DFT results

Compound & Space group & System & Theory & Remark & Result \\
\hline
CsO & #64 & (110) facet, 15.9 Å film & r2SCAN+D4 & - & computed minimum direct energy gap 1.594 eV \\
InAl$_{4}$AsSb$_{4}$ & #160 & - & HISS & - & electron effective mass 0.14 m0 \\
CoGe$_{2}$ & #12 & (100) facet, 10.8 Å film & hybrid DFT (HSE06) & - & work function Φ 4.63 eV \\
In$_{3}$ScO$_{6}$ & #148 & - & DFT (r2SCAN) & - & heat of formation -2.33 eV/atom \\
Nb$_{3}$Au & #123 & (110) facet, 11.9 Å film & PET-OMAD-S (machine-learned potential) & - & surface energy per unit area 1.99 J m⁻² \\
KNa$_{2}$LaCl$_{6}$ & #146 & neutral chlorine vacancy defect (site 2 of 2), 30-atom cell & HISS & - & computed largest energy gap near the Fermi level 5.251 eV; computed gap between the highest occupied and lowest unoccupied levels 1.031 eV; M$_{tot}$ per cell 1 μB; maximum local spin moment 0.166 μB \\
Ti3Al7 & P-1 & neutral Al-on-Ti antisite (next to 10 Al and 2 Ti), 30-atom cell, Al-rich & hybrid DFT (HSE06) & doubtful: it includes the strain energy of another functional's geometry & formation energy E$_{f}$ 0.10 eV \\
VFePtPd & #119 & (100) facet, 5.6 Å film & r2SCAN+rVV10 & doubtful & work function Φ 4.46 eV \\
NbWSnS$_{6}$ & #8 & nanosheet, 1 layer & HSE06+D3(BJ) & - & electronic density of states near the Fermi level (within about 0.2 eV) 0.283 states/eV per atom \\
Pd5Te2 & C2/m & - & DFT-PBEsol & - & electronic density of states near the Fermi level (within about 0.4 eV) 0.541 states/eV per atom \\
Ru$_{2}$Co$_{5}$ & - & thin (0001)-oriented layer, about 14 Å thick ({111} on the underlying cubic axes), with Cu for the outermost Ru & hybrid DFT (HSE06) & - & electronic density of states near the Fermi level (within about 0.2 eV) 0.307 states/eV per atom; DOS spin polarization near E$_{F}$ -27.53 %; maximum local spin moment 2.049 μB \\
MgTe & R-3m & neutral F interstitial, 28-atom cell, Mg-rich & SevenNet-0 (machine-learned potential) & doubtful: it includes the strain energy of another functional's geometry & formation energy E$_{f}$ -3.87 eV \\
Pt$_{2}$Ag & #10 & - & DFT-PBEsol & - & electronic density of states near the Fermi level (within about 0.4 eV) 0.964 states/eV per atom \\
ScTlGeCl$_{6}$ & - & thin (11$\bar{2}$0)-oriented layer, about 10 Å thick (on the ordered crystal's own axes), with Br for the outermost Cl & N12-SX & - & electron affinity (EA) 2.99 eV \\
Ga$_{4}$BAs$_{3}$Sb$_{2}$ & #8 & neutral antimony-on-arsenic antisite defect (site 1 of 3), 30-atom cell & DFT (r2SCAN) & - & average displacement of first-nearest-neighbor atoms away from the defect site 0.132 Å; largest atomic shift in the host crystal 0.137 Å \\
Zr$_{2}$TiFe$_{2}$Cu & #139 & - & DFT-PBEsol & - & average volume per atom 14.9 Å³ per atom \\